Calculated properties

formula; symmetry; system; theory; remark; E_vac − EF [eV]
AgCu5; Cmmm; (010) surface, 21.9 Å film; DFT-HSE06; -; 4.22
ZrS3; -; Cl substitutional on S (ClS) (3-fold site) in a sheet, Cl doping level: 4.17%; vdW-DF2; doubtful; 6.03
(10-10) trigonal ordered Zr0.5Ti0.5Mn2 surface; #164; 12.4 Å thin film; DFT-HSE06; -; 3.57
monoclinic HfVS2Se2; #6; ultrathin sheet, 1-layer-thick film; DFT-r2SCAN; doubtful; 5.97
MnFeAs; F-43m; (110) surface, 7.7 Å film; DFT-r2SCAN; doubtful; 4.00
(010) orthorhombic Pd4Au5 surface; #71; 8.5 Å thin film; DFT-PBEsol; -; 5.00
CsF2; -; (001) film, about 11 Å thick; DFT (LDA); -; 7.21
hexagonal SnAsSe3; #186; ultrathin sheet, 2-layer; MS-PBEl; -; 4.97
(11-20) rhombohedral Ca2LaN2 surface; #166; 3.7 Å thin film; HISS; -; 1.80
(110) tetragonal Sr2Ca surface; #139; 5.8 Å thin film; DFT-HSE06; -; 2.47
(10-10) hexagonal MoPt5 surface; #189; 12.4 Å thin film; r2SCAN+SOC; -; 5.30
(110) orthorhombic Sr3Pd2As3 surface; #63; 8.1 Å thin film; MS1; -; 3.12